With ωB97M-V//ωB97X-D3(BJ), we obtain for the reactant complex of the gas-phase abstraction Cu(dmap)2 + CH3 → Cu(CH3N(CH3)CH2C(CH3)O)(dmap) + CH4 (singlet; dmap: 1-dimethylamino-2-propoxide) (remark: not checked against measurements) a relative enthalpy at 298 K (vs. separated reactants) of -42.5 kJ/mol.
Calculations on the $\mathrm{Zr_{In}}$-$\mathrm{F_{i}}$ associate in bixbyite In$_{2}$O$_{3}$ (Ia-3) (charge +1, spin 1/2, on the In site with 6 O at a mean 2.19 Å, about C1 symmetry, nucleus: O with 4 In at 2.13 to 2.23 Å, 2.62 Å from the atom with the most spin) with HSE06 (remark: a lower, rearranged state exists) yield a l = 1 component of the spin population in the atom's PAW sphere of 0.065 electrons.
With RPBE on r²SCAN geometries, we obtain for Os diffusion via vacancies in hexagonal Ti$_{5}$Si$_{3}$ (P6$_{3}$/mcm) (occupying the Ti lattice site, associated with a missing Ti atom) (remark: not checked against measurements) a vacancy–solute binding energy, positive for attraction of 0.11 eV.
Calculations on the $\mathrm{Y_{Hf}}$-$\mathrm{H_{i}}$ associate in HfZrO$_{4}$ (Pc) (polar orthorhombic phase, Hf and Zr in alternate (001) planes, charge +1, spin 1/2, about C1 symmetry, nucleus: Hf with 7 O at 2.07 to 2.16 Å and 1 H at 2.42 Å, 3.22 Å from the atom with the most spin) with r²SCAN on HSE06 geometries yield a N↑ − N↓ in the atom's Voronoi cell of -0.005 electrons.